Simulation summary

* aluminum tantalate (I4₁/a): r²SCAN average on-site harmonic force constant for aluminum 371 N/m, average on-site harmonic force constant for tantalum 502 N/m, average on-site harmonic force constant for oxygen 292 N/m